PBEsol on rescaled r2SCAN geometries predicts that cleavage fracture on a (111) plane decorated with Bi_Cu substitutional defects in cubic Cu in #225 (Bi coverage of the plane 18.09 atoms nm⁻² or 1 per primitive 1×1 cell, no net cell charge, cleavage through a 2.06 Å interlayer gap) (remark: the same calculation in r2SCAN missed its lab check; the guests by themselves already part the crystal) has a change in the relaxed work of separation per Bi atom (its segregation energy from the crystal to the new surface, negative if it embrittles) of -0.72 eV and a relative change in the relaxed work of separation (from the pure crystal's) of -63.8 %.